Simulation summary

r2SCAN meta-GGA gives CaMg6Y (P-6m2) a lattice constant a of 6.774 Å and a unit-cell parameter c of 5.215 Å.
r2SCAN+D4 predicts that a Ga_In× center (site 2 of 2) in In2GaAs3 (#4) (24-atom supercell, elemental reference states) (remark: doubtful: it includes the strain energy of another functional's geometry) has a defect formation enthalpy ΔHf of 0.0 eV.
GGA-PBEsol gives a Cl_S center (site 1 of 6) in LaYb3S6 (#11) (site fraction 1/24) a substitutional energy of -1.9 eV.
HSE06 hybrid DFT predicts that Zn substituting for Li in LiCdPSe4 (I-4) (1 in 5) (remark: doubtful: it includes the strain energy of another functional's geometry) has a substitutional energy of 2.5 eV.